Computed values

Compound, Symmetry, Functional, Electron effective mass [electron masses]
hafnium zirconium oxide (HfZrO₄), No. 88, GLLB-SC, 1.16
calcium cadmium zinc oxide (CaCdZn₂O₄), No. 38, PBEsol+SOC, 0.20